Calculated properties

We ran MACE-MPA-0 (machine-learned potential) on Al1 As1 Ga2 P2 (space group P3m1) (remark: without LO-TO splitting) and found that its maximum zone-center phonon frequency (no LO-TO splitting) is 418 cm-1.
When an atomically thin sheet of S1 Se1 Zr1 is calculated with r²SCAN (remark: doubtful), the E_vac − E_VBM is 6.20 eV.